DFT results

copper tin arsenide (CuSnAs₂) (No. 122), (110) surface plane, thickness t = 6.2 Å | DFT (PBE) | mean distance to the nearest neighbour 2.525 Å | distance between the film's outermost nuclei 4.368 Å | shortest distance between two atoms 2.405 Å
VFeCoAl intermetallic (No. 216), (110) surface plane, thickness t = 4.0 Å | DFT-LDA | mean distance to the nearest neighbour 2.242 Å | distance between the film's outermost nuclei 2.452 Å | shortest distance between two atoms 2.148 Å
W₂Mo intermetallic (No. 164), (101̄0) surface plane, thickness t = 7.7 Å | DFT (PBEsol) | mean distance to the nearest neighbour 2.572 Å | distance between the film's outermost nuclei 6.068 Å | shortest distance between two atoms 2.538 Å
Heusler MnRh2Ge (Fm-3m), (110) surface, 4.3 Å film | DFT (PBEsol) | mean distance to the nearest neighbour 2.542 Å | distance between the film's outermost nuclei 2.434 Å | shortest distance between two atoms 2.530 Å
ordered W₀.₅Mo₀.₅S₀.₅Te₁.₅ (No. 12), atomically thin sheet, 2-layer | rVV10 | mean distance to the nearest neighbour 2.603 Å | height between the outermost atoms 11.06 Å | mean spacing of the layers 7.181 Å
PbCl2-type BaCl₂, (010) surface plane, thickness t = 7.0 Å | DFT (PBEsol) | mean distance to the nearest neighbour 2.990 Å | distance between the film's outermost nuclei 6.313 Å | shortest distance between two atoms 2.943 Å
ZrSiS (No. 129), (100) surface plane, thickness t = 8.8 Å | DFT-LDA | mean distance to the nearest neighbour 2.530 Å | distance between the film's outermost nuclei 7.151 Å | shortest distance between two atoms 2.442 Å
Al2Cu, (110) film, about 8 Å thick, with In for the outermost Al | DFT (PBE) | mean distance to the nearest neighbour 2.515 Å | height between the outermost atoms 6.921 Å | distance from a replaced site to the nearest atom of the rest of the film 2.584 Å
Fe₃Co₂Ni intermetallic (No. 65), (100) surface plane, thickness t = 7.6 Å | DFT (PBEsol) | mean distance to the nearest neighbour 2.402 Å | distance between the film's outermost nuclei 5.896 Å | shortest distance between two atoms 2.364 Å
CdZnO2 (P3m1), (11-20) surface, 3.4 Å film | DFT (PBE) | mean distance to the nearest neighbour 1.938 Å | distance between the film's outermost nuclei 1.723 Å | shortest distance between two atoms 1.884 Å
rock-salt SnC, (001) surface plane, thickness t = 9.5 Å | DFT (PBEsol) | mean distance to the nearest neighbour 2.334 Å | distance between the film's outermost nuclei 7.058 Å | shortest distance between two atoms 2.313 Å
magnesium tantalum niobium oxide (MgTaNbO₆) (No. 102), (100) surface plane, thickness t = 7.2 Å | DFT (PBE) | mean distance to the nearest neighbour 1.919 Å | distance between the film's outermost nuclei 6.890 Å | shortest distance between two atoms 1.800 Å